We ran HSEsol on CrPd2Ni3P3 in Amm2 and found that its average DOS within approximately ±0.4 eV of the Fermi level is 0.277 states/eV per atom, its spin polarisation near the Fermi level is -10.09 %, its maximum spin magnetic moment on a single atom is 2.836 Bohr magnetons and its mixing energy relative to PdNiP and CrNiP in the P-62m structure is 11.41 meV per atom. When ScCoNi2B2 in Cccm is calculated with GGA-PBEsol, the average DOS within approximately ±0.4 eV of the Fermi level is 0.454 states/eV per atom, the Voigt–Reuss–Hill shear modulus is 139.4 GPa, the Hill Young's modulus EH is 347.9 GPa, the ω_max(Γ) of the simulation cell is 725.6 cm^-1, the Voigt-Reuss-Hill Poisson ratio ν_VRH is 0.248 and the polycrystalline P-wave velocity is 7.899 km s⁻¹.